DFT results

* wurtzite AlN co-doped with Ca (8.33% of cation sites) and Hf (8.33% of cation sites), stress-free, Al40Ca4Hf4N48 SQS supercell, one configuration: DFT-PBEsol low-frequency dielectric constant for E ⊥ c, clamped cell 9.27, static dielectric constant along c at fixed strain 11.74